Sc4AsBi3 (Cmmm) / HSE / near-Fermi-level density of states (DOS, window half-width ≈ 0.4 eV): 0.141 states/eV per atom
TiTaMoAl (P4mm) / HISS / near-Fermi-level density of states (DOS, window half-width ≈ 0.4 eV): 0.359 states/eV per atom